According to r2SCAN, VS (space group P-6m2) has a K0 of 177 GPa.